Calculated properties

transition-state theory on r2SCAN+rVV10 predicts that the reaction hexyne → C6H10(CH3)* (in which the surface's Si-C bond parts, with what it took from the surface in brackets; hexyne = 3-hexyne) on methylated amorphous SiO2 with 2.8 × 10¹⁴ Si-CH3/cm² and 1.4 × 10¹⁴ OH/cm² (SiOCH model) (1.45 nm² cell, gas at 10 Pa) (remark: this method missed its lab check on sticking probabilities; one patch of a glass that a learned potential made; the slab may have a lower form; with estimated vibrations) has a log10(A / s⁻¹) for the reaction from the adsorbed state at 250 °C of 11.5 and a log10 of the rate constant from the adsorbed state in s⁻¹ at 250 °C of -22.1. transition-state theory on r2SCAN+rVV10 gives the reaction HfCl4 → HfCl3* + Cl* at a full inhibitor layer of butylphosphonic acid (bound by BuPO3H2 → PC4H10O3* + ½ H2; 5.7 per nm²) on pristine Ru(0001) (1.57 nm² cell, gas at 10 Pa) (remark: not checked against measurements; a higher saddle may lie on the way; an inhibitor lifts off the surface, over an unknown barrier; from a constrained structure, not a true saddle; includes a rearrangement of the surface; the inhibitors move aside, over an unknown barrier; the reference layer relaxed to a lower form; with estimated vibrations) a log10(A / s⁻¹) for the reaction from the adsorbed state at 250 °C of 12.0 and a log10 of the rate constant from the adsorbed state in s⁻¹ at 250 °C of -11.5.